Rh(CH2CHCH2)(CH2CHCH)(ads) → Rh(CH2CHCH2)(ads) + CH2CHCH(ads) on RhAl(110) (Al/Rh termination, Al precoverage 11.9 nm⁻²), 1.01 nm² cell
functional: r2SCAN+rVV10//rev-vdW-DF2
remark: the same calculation in rev-vdW-DF2 missed its lab check on clean surfaces' barriers; DFT didn't follow the whole path
activation barrier from the adsorbed reactant: 0.34 eV
reverse activation barrier from the separately adsorbed products: 1.84 eV